## orthorhombic TaW in No. 65
EAM (force field) results
volume per atom: 16.8 Å³ per atom